DFT results

Calculations on cubic intermetallic Lu15Co16Ni17 (space group F-43m) with r2SCAN yield a shear elastic modulus of 40 GPa and a modulus of elasticity of 109 GPa.